We ran HSE06-D3(BJ)//r2SCAN+rVV10 with a CCSD(T) cluster correction on the reaction O-MoCl4* + HCOOH → O-MoCl3(O2CH)* + HCl (co-reactant's ligand exchange; following O-H* + MoCl5 → O-MoCl4* + HCl; the grafted Mo is bonded to one O of the surface) on α-cristobalite SiO2(101) with 4.9 Q3 silanols (single Si-OH) per nm² (surface cell area 1.63 nm²) (remark: not checked against measurements) and found that its ΔE_ads before reaction (negative if bound) is -0.88 eV and its energy change from separated reactants to products still adsorbed on the surface is -0.17 eV.

When the reaction Si3H8(g) + H* → SiH3* + Si2H6(g) (exchange with a surface group; the molecule's Si atom gives one of its own H atoms to the leaving group, and takes the surface's) at a surface Si atom on hydrogen-passivated silicon (001) 2×1 surface at +3.0% strain parallel to the surface (surface cell area 2.51 nm²) is calculated with ωB97M-V//r2SCAN+rVV10 with a CCSD(T) cluster correction (remark: not checked against measurements), the ΔE_ads before reaction (negative if bound) is -0.61 eV, the reaction energy from separated reactants to separated products is -0.27 eV, the energy change from separated reactants to products still adsorbed on the surface is -0.62 eV and the desorption energy of the gaseous product is 0.34 eV.